Simulation summary

Task: estimate the hybrid DFT (HSE06) result for InGeSb (space group R-3m).
Answer: calculated band gap 0.00 eV

Q: What does DFT (LDA) give for TaRhCo (space group P6_3/mmc, #194)?
A: The calculated band gap is 0.00 eV.